Ni$_{2}$GeSb(001) slab [Pmma, #51] by RPBE => energy of carbon adsorption with the revised Perdew–Burke–Ernzerhof (RPBE) functional 3.67 eV, RPBE adsorption energy of CH$_{3}$ 0.94 eV, RPBE ΔΔE_ads (C − CH$_{3}$) 2.72 eV
ZnGa$_{2}$SiP$_{4}$ [I$\bar{4}$2m, #121] by DFT-HSE06 => theoretical E$_{g}$^dir 2.17 eV, theoretical SOC-corrected band gap 2.15 eV, theoretical density 3.75 g/cc, E$_{hull}$ (compound itself excluded from the hull) 2 meV per atom
MgGa2S4 [R-3m] by the study of doping limits (r²SCAN+rVV10, against HSE06's band edges) => p-type Fermi-level pinning energy above the valence-band maximum 0.68 eV, upper limit of the Fermi level under n-type doping, measured down from the CBM 0.30 eV, lower of the n-type and p-type doping limits 0.30 eV
CoPdSn2Te2 [P21/c], (001) surface, slab: large by DFT-r2SCAN => adsorption energy E$_{ads}$ of F at the r2SCAN level -0.25 eV
BiOS [I4/mmm], interstitial H by r²SCAN+rVV10, against HSE06's band edges => energy separation between the deepest defect level and the nearest band edge 0.13 eV, donor energy level below the bottom of the conduction band 0.13 eV, acceptor level position above E$_{v}$ 0.96 eV, formation energy of H_i⁺ at the VBM 0.61 eV
Cs$_{2}$Cu$_{2}$TeS [Pmmn, #59] by DFT-r2SCAN => formation energy from the elements -0.75 eV atom⁻¹
LiNi2Ge2 [P-3m1], (11-20) surface by RPBE => energy of hydrogen adsorption with the revised Perdew–Burke–Ernzerhof (RPBE) functional -0.07 eV, RPBE adsorption energy of OH -0.38 eV, RPBE ΔΔE_ads (H − OH) 0.31 eV
CuBS$_{2}$ [Pna2$_{1}$, #33] by the study of doping limits (r²SCAN, against HSE06's band edges) => p-type Fermi-level pinning energy above the valence-band maximum -0.57 eV, upper limit of the Fermi level under n-type doping, measured down from the CBM 1.95 eV
Cs$_{2}$Sn$_{2}$O$_{3}$ [I2$_{1}$3, #199] by DFT-r2SCAN => magnetic moment 0.00 Bohr magnetons per atom
Ag$_{3}$Ga$_{3}$Te$_{2}$O$_{12}$ [Ia$\bar{3}$d, #230], elements: metals by DFT-r2SCAN => energy cost of the most favourable interchange of two atoms of different species 2.04 eV
Fr$_{3}$SbTe$_{3}$ [C2/c, #15] by r²SCAN+D4 => magnetic moment 0.00 Bohr magnetons per atom
RbSc$_{22}$C$_{17}$ [P$\bar{1}$, #2] by DFT-r2SCAN => shear modulus μ 58 GPa, Young's modulus 148 GPa
HfNi [Pmma, #51] by DFT-r2SCAN => v$_{F}$ (rms) 4.70 10⁵ m/s, ω$_{p}$ (E ∥ a) 4.13 eV, b-axis plasma frequency 5.25 eV, ω$_{p}$,c 3.27 eV
Co$_{3}$SbTe$_{3}$Se$_{2}$ [P2$_{1}$, #4] by DFT-r2SCAN => shear modulus μ 55 GPa, Young's modulus 137 GPa
Y6MoSb2 [P-62m], (21-30) surface by DFT-r2SCAN => specific surface energy 0.95 J/m²
Bi$_{4}$NbO$_{7}$Cl$_{3}$ [Cm, #8] by r²SCAN+D4 => magnetic moment 0.00 Bohr magnetons per atom